{"compound": "Ba5C6Y", "space_group": "C2/m", "method": "SCAN+rVV10", "density of states within about 0.4 eV of the Fermi level [states/eV per atom]": 1.099}
{"compound": "Al2CuPTe2", "space_group": "I-4m2", "method": "r2SCAN", "theoretical smallest direct gap [eV]": 1.001}
{"compound": "Al3Cd2Rh", "space_group": "R-3m", "system": "pressure: 10 GPa", "method": "PBEsol", "elastic constant C33 [GPa]": 284.6, "elastic constant C44 [GPa]": 63.75, "Poisson's ratio (Hill average)": 0.317, "longitudinal speed of sound in a polycrystal [km/s]": 5.657, "transverse speed of sound in a polycrystal [km/s]": 2.929, "elastic Debye temperature [K]": 391.5}
{"compound": "BaHg2P2Sr", "space_group": "P-3m1", "method": "PBEsol", "volume [Å³ per atom]": 26}
{"compound": "AgAsCsRb", "space_group": "P21/m", "method": "PBEsol", "formation energy [eV per atom]": -0.4}
{"compound": "C2F2O4Xe", "space_group": "C2/m", "system": "pressure: 1 GPa", "method": "PET-OMat-S+D3(BJ) (machine-learned potential)", "lowest optical phonon at the zone centre (negative if imaginary) [cm⁻¹]": 71.18}
{"compound": "AgCoCuNi", "space_group": "Pmm2", "system": "uniaxial strain ∥ [001]: -0.5%", "method": "LDA", "theoretical band gap [eV]": 0.0}
{"compound": "Au3La4Ru", "space_group": "Pmm2", "method": "HSE06", "formation energy [eV per atom]": -0.7}
{"compound": "Mg2Cd3S3Se2", "space_group": "Imm2", "system": "-1% uniaxial strain along [001]", "method": "r2SCAN", "theoretical band gap [eV]": 1.9}
{"compound": "Ag2AlCu2", "space_group": "Imm2", "system": "uniaxial strain ∥ [100]: -2%", "method": "r2SCAN", "longest distance from Al to its first shell of neighbours [Å]": 2.964, "mean transverse strain [%]": 0.965}
{"compound": "Al2CaIn2SrTe8", "space_group": "P422", "method": "PET-MAD-S 1.6 (machine-learned potential)", "shear modulus (Hill average) [GPa]": 14.43, "Young's modulus (Hill average) [GPa]": 36.53, "elastic constant C11 [GPa]": 38.29, "elastic constant C12 [GPa]": 21.49, "elastic constant C13 [GPa]": 13.50, "elastic constant C33 [GPa]": 62.13}
{"compound": "Al4CdSSb4", "space_group": "R3m", "method": "SevenNet-0 (machine-learned potential)", "volume [Å³ per atom]": 29}
{"compound": "STe2Zn3", "space_group": "C222", "system": "ε_biax = -2.25% in the (001) plane", "method": "Stillinger-Weber (force field)", "remark": "doubtful: it relaxed to a cell whose proportions differ from the given one's by over 8%", "energy relative to the unstrained cell [meV/atom]": 7.061, "mean in-plane stress, positive in tension [GPa]": -2.103}
{"compound": "Cl6FeIn2Pb", "space_group": "R-3", "system": "uniaxial strain ∥ [11-20]: -0.8%", "method": "MS-B86bl", "density of states within about 0.2 eV of the Fermi level [states/eV per atom]": 0.520, "spin polarisation near the Fermi level [%]": -100, "largest spin moment on one atom [μB]": 3.535}
{"compound": "GePb3", "space_group": "Pmmn", "method": "HSE06", "remark": "doubtful: it includes the strain energy of another functional's geometry", "formation energy [eV per atom]": 0.3}
{"compound": "NiOF3", "space_group": "C2/m", "system": "-0.8% uniaxial strain along [010]", "method": "r²SCAN+rVV10", "remark": "doubtful", "net magnetic moment [μB per atom]": 0.4}